ε-NiIn [P6/mmm]; DFT-PBEsol (remark: not checked against measurements); G/A (ballistic) across (0001) 0.930 ×10¹⁵ S/m²; G/A (ballistic) across (10-10) 0.344 ×10¹⁵ S/m²; G/A (ballistic) across (11-20) 0.349 ×10¹⁵ S/m²; G/A (ballistic) across (10-11) 0.723 ×10¹⁵ S/m²; orientation-averaged ballistic conductance per unit area 0.579 ×10¹⁵ S/m²
Y substituting for Hf paired with an O vacancy at the 180° domain wall on (100) in polar orthorhombic (Pca2₁) HfO₂, X_2^- mode keeps its sign across the DW, polar layers unshifted, q = +1, pair at (0.5, 0, 0.5) and (0.25, -0.25, 0.25) in the nonpolar reference cell, O_3c site, 1 pair/51 Å² of DW; r2SCAN+rVV10 (remark: not checked against measurements; the wall slides freely from some places; the fixed cell favours places midway through a step; uncorrected for its images' field, which can attract the wall); defect binding energy at the domain wall, where positive values favor binding 0.586 eV